Simulation summary

Hf (hcp) bicrystal with a (22-41) symmetric tilt boundary, rotation axis [1-100]
functional: DFT (PBEsol)
remark: the same calculation in r2SCAN missed its lab check; may depend on the cell's size
grain boundary energy: 0.693 J m-2

low quartz (SiO2), As–H complex (As_Si–H_i), spin magnetic moments of 0 and 1 μB in charge states +2 and +1, respectively
functional: DD-r2SCAN
remark: it has rearranged away from the named sites; one charge is never the lowest (negative U); the pair isn't bound at some charges; one vibration describes it poorly; such values missed their lab check
Huang-Rhys parameter for charge state +2, from the relaxed geometry of charge state +1: 42
effective phonon energy at charge +2, +2/+1 configuration coordinate: 90 meV
Huang-Rhys parameter for charge state +1, from the relaxed geometry of charge state +2: 35
effective phonon energy at charge +1, +2/+1 configuration coordinate: 101 meV
0 K emission peak width (FWHM) for capture of a CBM electron by the +2 charge state: 0.53 eV
PL FWHM (0 K, hole capture, initial charge +1): 0.56 eV

180° domain wall on the (31-40) plane in wurtzite MgS, at -3% biaxial strain transverse to the polar axis, IDB* domain wall, kink-to-kink distance 3½ cells, step carried by the kinks already present
functional: HSE06 on r2SCAN+rVV10 geometries
remark: not checked against measurements; small changes of the gap are unreliable
computed VBM–CBM gap (of a single domain, on the supercell's k-mesh): 4.63 eV
computed VBM–CBM gap (with the walls, on the supercell's k-mesh): 4.69 eV
ΔE_VBM relative to a single domain: -0.02 eV
CBM relative to the single-domain CBM: 0.04 eV

clean monoclinic HfO2(-111) surface, one impact of a neutral 5 eV F atom, incident along the normal, aimed at a point 0.1 Å from the highest Hf atom, on a line that passes 1.69 Å from O at the top and 0.10 Å from Hf 0.9 Å below the top, slab at 0 K
functional: r2SCAN molecular dynamics
remark: the total energy wasn't well conserved; one trajectory, not a mean
kinetic energy of the atoms remaining in or on the target in the last MD frame (142 fs): 1.63 eV
increase in potential energy at the end of the 142 fs run: 1.89 eV
accumulated damping loss E_damp to the surrounding solid at the last time step (t = 142 fs): 0.12 eV

complexation equilibrium [Mn(H2O)6]²⁺ + C2H4NO2⁻ ⇌ [Mn(C2H4NO2)(H2O)4]⁺ + 2 H2O in water, ligand, in any protonation state: glycinate
functional: ωB97M-V/SMD//B3LYP-D4 with no outer waters
remark: this method missed its lab check; the method's mean absolute error on like measurements is 8.1 log units
log₁₀ K_bind (25 °C): 10.6
standard Gibbs energy of reaction (ΔrG°) at 25 °C: -60.5 kJ/mol

bare Cu(111) vs. a-SiO2 (4.1 OH/nm²), initial uptake of (cyclopentadienyl)tris(dimethylamido)hafnium after the inhibitor methanethiol (100 Pa; a layer with a one-molecule gap in each cell wherever it stays), precursor partial pressure 10 Pa
functional: transition-state theory on rev-vdW-DF2//r2SCAN+rVV10 (no better than guessing on published processes)
remark: this method missed its lab check on sticking probabilities; first steps on ideal surfaces, not a film's selectivity; one patch of a glass that a learned potential made; the slab has a lower form; this approach missed its lab check on selectivity
lg of the substrate-to-substrate uptake rate ratio, Cu(111) divided by SiO2, T = 150 °C: -8.7

gaseous W(iPr)F5, name: pentafluoro(isopropyl)tungsten
functional: ωB97M-V//ωB97X-D3(BJ)
remark: not checked against measurements; DFT may falsely share the charge between the ion's pieces
adiabatic ionization potential (cation consists of loosely bound fragments): 8.56 eV

amorphous multicomponent oxide with In, Ga and Zn cations in a mole ratio of 1:1:4, In atom (bonded to 5 O; 3.14 Å from the defect) at an O vacancy holding one H (charge +1; as H on metal; the missing O was bonded to 1 In, 1 Ga and 1 Zn; nearest metals In at 1.8 Å, Zn at 2.5 Å, Ga at 2.6 Å, In at 3.2 Å and Zn at 3.4 Å)
functional: DFT (r2SCAN)
remark: such values missed their lab check, which had only other elements; a learned potential made the glass
QCC C_Q for In-115: 246 MHz
η (EFG): 0.83

threefold-coordinated Si atom with one dangling bond and three O neighbours, near the interface between SiO2 and Si0.75Ge0.25(110) strained to the Si lattice, 4.3 Å into the amorphous SiO2 from interface 2, total charge 0, reaction: Si• + H2 → Si-H + H
functional: LC-ωPBE
remark: one path at one site in one model; the products have a lower arrangement; the same calculation in HSE06 missed its lab check
FS energy referenced to the separated reactants, neutral dangling bond and gas-phase H2: 0.48 eV

gas-phase reaction Ti(NMe2)3(hmds) → Ti(NMe2)3 + hmds, hmds: bis(trimethylsilyl)amido
functional: ωB97M(2)//PBE0-D3(BJ)
remark: not checked against measurements
bond-breaking enthalpy at 298 K: 427.7 kJ/mol

complex formation in water ([ZrCl3(H2O)4]⁺ + Cl⁻ ⇄ [ZrCl4(H2O)2] + 2 H2O)
functional: PBE0-D3(BJ)/SMD//B3LYP-D4 with no outer waters
remark: the same calculation in ωB97M-V/SMD missed its lab check; the method's mean absolute error on like measurements is 8.8 log units
log₁₀ K_bind (25 °C): 10.6

gaseous Ru(acac)⁺, triplet, cation of: (acetylacetonato)ruthenium
functional: ωB97X-D3(BJ)
center-to-ligand Ru-O separation: 1.911 Å
θ(O–Ru–O): 98 deg

SiBr2CH3(ads) → CH3(ads) + SiBr2(ads) on C54-phase TiSi2(111) with Si termination
functional: RPBE//rev-vdW-DF2
remark: not checked against measurements
energy of reaction with all species adsorbed separately: 0.32 eV

diamond cubic Si (Fd-3m), N on Si's site next to interstitial C, charge -1, C1 symmetry, local vibrational mode: the highest of 5
functional: PBEsol at r2SCAN's lattice
harmonic frequency calculated in the 64-atom host supercell with one k-point: 839 cm⁻¹

non-crystalline In2O3, In atom (bonded to 6 O; 3.65 Å from the defect) at an O vacancy holding two H (charge 0; as two H on metals; the missing O was bonded to 4 In; nearest metals In at 1.8 Å, In at 2.4 Å, In at 2.5 Å, In at 3.1 Å and In at 3.7 Å)
functional: DFT (r2SCAN)
remark: such values missed their lab check, which had only other elements; a learned potential made the glass
QCC C_Q for In-115: 270 MHz
η (EFG): 0.61

second transition state in the aqueous cleavage of the Si-O bond of Si(OH)2F-OH by HF with H3O⁺, 3 further explicit waters, etchant at 1 mol/L, its parts already together, associative path; at this point: H transfer
functional: B3LYP-D4/C-PCM
r(Si–O_leaving): 1.795 Å
magnitude of the imaginary vibrational frequency: 509 cm⁻¹